crystal; symmetry; method; bulk modulus K [GPa]
LaNi4Sn; Cmmm, orthorhombic; PET-OMat-S (machine-learned potential); 120